Computed values

Q: What does r2SCAN give for an O-vacancy defect close to the Al₂O₃-on-InP(001) interface (InP termination: In) (3.5 Å into the amorphous Al2O3 from interface 1, the upper cation-terminated (001) face of InP against Al2O3, at a site bonded to 3 Al) (remark: one site in one model; includes a wider rearrangement of the stack; a lower structure may be missing; the same calculation in HSE06 missed its lab check)?
A: The Hubbard U of the defect level, U_eff, with q = +1 as the middle charge state is -1.56 eV.